DFT results

amorphous calcium aluminum silicon oxide (Ca0.4Al0.33Si0.27O1.435); r2SCAN+rVV10 (remark: a learned potential made the glass); density 2.892 g/cc; E 78.8 GPa; average cation coordination 4.89; bond length averaged over all bonds 2.046 Å; ΔE_form -3.24 eV per atom
amorphous IZO (In:Zn = 80:20); r2SCAN+rVV10 (remark: a learned potential made the glass); density 6.726 g/cc; E 114 GPa; average cation coordination 5.36; bond length averaged over all bonds 2.139 Å; ΔE_form -1.74 eV per atom
Fe-P-Si glass (25 at.% P and 10 at.% Si, balance Fe); r2SCAN (remark: a learned potential made the glass); density 6.645 g/cc; mean coordination number (MCN) 11.4; bond length averaged over all bonds 2.524 Å; ΔE_form -0.157 eV per atom
amorphous As24Ge11.5Se64.5; a learned potential; density 4.100 g/cc; number of atoms per unit volume 31.95 atoms/nm³; average CN 2.477
amorphous Se-Sb-Ge (40 at.% Sb and 13 at.% Ge, balance Se); r2SCAN+rVV10 (remark: a learned potential made the glass); density 5.238 g/cc; E 21.5 GPa; mean coordination number (MCN) 2.73; bond length averaged over all bonds 2.636 Å; ΔE_form -0.109 eV per atom
amorphous Ge-Se-Si (38 at.% Se and 22 at.% Si, balance Ge); r2SCAN+rVV10 (remark: a learned potential made the glass); density 4.216 g/cc; E 44.6 GPa; mean coordination number (MCN) 3.25; bond length averaged over all bonds 2.410 Å; ΔE_form -0.0852 eV per atom
amorphous silicon lanthanum titanium oxide (Si0.5La0.34Ti0.16O1.83); r2SCAN+rVV10 (remark: a learned potential made the glass); density 4.164 g/cc; E 73.5 GPa; average cation coordination 5.36; bond length averaged over all bonds 2.088 Å; ΔE_form -3.32 eV per atom
amorphous Al54Ba25Si16Sr5 oxide; r2SCAN+rVV10 (remark: a learned potential made the glass); density 3.731 g/cc; E 72.4 GPa; average cation coordination 5.01; bond length averaged over all bonds 2.189 Å; ΔE_form -3.23 eV per atom
amorphous HZO (Zr:Hf = 79:21); r2SCAN+rVV10 (remark: a learned potential made the glass); density 6.322 g/cc; E 140 GPa; average cation coordination 6.56; bond length averaged over all bonds 2.124 Å; ΔE_form -3.67 eV per atom
amorphous Zr79Lu21 oxide; r2SCAN+rVV10 (remark: a learned potential made the glass); density 6.265 g/cc; E 141 GPa; average cation coordination 6.44; bond length averaged over all bonds 2.151 Å; ΔE_form -3.69 eV per atom
amorphous La89Hf11 oxide; r2SCAN+rVV10 (remark: a learned potential made the glass); density 6.553 g/cc; E 81.3 GPa; average cation coordination 6.43; bond length averaged over all bonds 2.421 Å; ΔE_form -3.68 eV per atom
amorphous Ta56Sc44 oxide; r2SCAN+rVV10 (remark: a learned potential made the glass); density 6.563 g/cc; E 116 GPa; average cation coordination 5.93; bond length averaged over all bonds 2.040 Å; ΔE_form -3.33 eV per atom
amorphous aluminum silicon hafnium oxide (Al0.42Si0.38Hf0.2O1.79); r2SCAN+rVV10 (remark: a learned potential made the glass); density 4.085 g/cc; E 109 GPa; average cation coordination 4.64; bond length averaged over all bonds 1.825 Å; ΔE_form -3.20 eV per atom
Ni-La-Ir glass (16 at.% La and 15 at.% Ir, balance Ni); r2SCAN (remark: a learned potential made the glass); density 10.29 g/cc; bond length averaged over all bonds 2.706 Å; ΔE_form -0.102 eV per atom
amorphous Si31.2Ca6O51.5N11.3; r2SCAN+rVV10 (remark: a learned potential made the glass); density 2.553 g/cc; E 87.5 GPa; average cation coordination 4.27; bond length averaged over all bonds 1.813 Å; ΔE_form -2.64 eV per atom
amorphous hafnium yttrium silicon oxide (Hf0.74Y0.15Si0.11O1.925); r2SCAN+rVV10 (remark: a learned potential made the glass); density 8.081 g/cc; E 136 GPa; average cation coordination 6.15; bond length averaged over all bonds 2.107 Å; ΔE_form -3.66 eV per atom